Within r2SCAN meta-GGA, an In atom (bonded to 4 O; to 5 O without the defect; 2.62 Å from the defect) at an O vacancy holding one H (charge -1; as H on metal; the missing O was bonded to 3 In; nearest metals In at 2.0 Å, In at 2.6 Å, In at 2.9 Å, Zn at 3.1 Å and In at 3.6 Å) in low-density a-InGaZnO4 model with ρ = 4.75 g·cm⁻³ (remark: not checked against measurements; a learned potential made the glass; metals trap two of the electrons, and in HSE06 such forms are almost never as stable as charge +1; without the cell's charged background, about 0.2 eV higher per unit of positive charge; with the core hole its sign may differ) is found to have a ΔE_B(In 1s, initial state) with respect to the pristine-film In average of 0.65 eV and a ΔE_B(In 1s, initial state) with respect to the same site in the defect-free cell of 0.62 eV.
An In atom (bonded to 5 O; 3.35 Å from the defect) at an O vacancy holding two H (charge 0; as two H on metals; the missing O was bonded to 4 In; nearest metals In at 2.0 Å, In at 2.1 Å, In at 2.9 Å, In at 3.2 Å and In at 3.6 Å) in amorphous-phase In2O3 was studied in r2SCAN meta-GGA (remark: not checked against measurements; a learned potential made the glass; the structure isn't a minimum in HSE06; with the core hole its sign may differ), where its ΔE_B(In 1s, initial state) with respect to the pristine-film In average equals 0.30 eV and its ΔE_B(In 1s, initial state) with respect to the same site in the defect-free cell equals -0.11 eV.
An In atom (bonded to 6 O; to 5 O without the defect; 2.89 Å from the defect) at interstitial H (charge -1; as H on metal; nearest metals In at 1.9 Å, In at 1.9 Å, In at 2.9 Å, Zn at 3.3 Å and Ga at 3.4 Å) in In-Ga-Zn oxide (amorphous, 2:1:1 metal atomic ratio) was studied in r2SCAN meta-GGA (remark: not checked against measurements; a learned potential made the glass; usually not the lowest form at this charge; without the cell's charged background, about 0.2 eV higher per unit of positive charge; with the core hole its sign may differ), where its ΔE_B(In 1s, initial state) with respect to the pristine-film In average equals 0.16 eV and its ΔE_B(In 1s, initial state) with respect to the same site in the defect-free cell equals -0.26 eV.
An In atom (bonded to 5 O; 2.96 Å from the defect) at interstitial H (charge +1; as a hydroxyl; nearest metals Zn at 2.3 Å, Zn at 2.3 Å, In at 2.6 Å, In at 2.9 Å and In at 3.0 Å) in amorphous In-Ga-Zn oxide (In:Ga:Zn = 3:1:2) was studied in r2SCAN meta-GGA (remark: not checked against measurements; a learned potential made the glass; without the cell's charged background, about 0.2 eV higher per unit of positive charge; with the core hole its sign may differ), where its ΔE_B(In 1s, initial state) with respect to the pristine-film In average equals 0.16 eV and its ΔE_B(In 1s, initial state) with respect to the same site in the defect-free cell equals 0.40 eV.
Within r2SCAN meta-GGA, an In atom (with a share of the trapped electrons; neighbours O at 2.08, 2.28, 2.32 and 2.46 Å; nearest metal Zn at 2.61 Å; 3.8 Å from the defect) at interstitial H (charge -1; as a hydroxyl; nearest metals Zn at 2.4 Å, In at 2.7 Å, In at 2.8 Å, Ga at 2.9 Å and In at 3.1 Å) in amorphous In-Ga-Zn oxide (In:Ga:Zn = 2:2:1) (remark: not checked against measurements; a learned potential made the glass; metals trap two of the electrons, and in HSE06 such forms are almost never as stable as charge +1; without the cell's charged background, about 0.2 eV higher per unit of positive charge; with the core hole its sign may differ) is found to have a ΔE_B(In 1s, initial state) with respect to the pristine-film In average of 0.09 eV and a ΔE_B(In 1s, initial state) with respect to the same site in the defect-free cell of -0.07 eV.
Within r2SCAN meta-GGA, an In atom (bonded to 6 O; 2.80 Å from the defect) at interstitial H (charge -1; as H on metal; nearest metals Zn at 1.6 Å, Zn at 1.8 Å, In at 2.6 Å, In at 2.8 Å and Zn at 3.2 Å) in amorphous In-Zn oxide (In:Zn = 1:1) (remark: not checked against measurements; a learned potential made the glass; usually not the lowest form at this charge; includes a lasting rearrangement of the glass; without the cell's charged background, about 0.2 eV higher per unit of positive charge; with the core hole its sign may differ) is found to have a ΔE_B(In 1s, initial state) with respect to the pristine-film In average of -0.51 eV and a ΔE_B(In 1s, initial state) with respect to the same site in the defect-free cell of 0.12 eV.